DFT results

crystal	space group	method	result
HgSnS3	P2_1/m	Boltzmann equation in r²SCAN+rVV10	wave-like tunneling fraction of the lattice thermal conductivity at 300 K from the Boltzmann transport equation with r2SCAN 9.49 %; mean phonon Γ/ω (r2SCAN+vdW, 300 K) 3.6 %; lattice thermal conductivity (κxx + κyy + κzz)/3 at 300 K (r2SCAN, BTE) 1.54 W/(m·K)
NiAuF6	P-1	Boltzmann equation in r²SCAN	wave-like tunneling fraction of the lattice thermal conductivity at 300 K from the Boltzmann transport equation with r2SCAN 7.45 %; mean fractional phonon linewidth at T = 300 K from r²SCAN Boltzmann transport calculations 3.28 %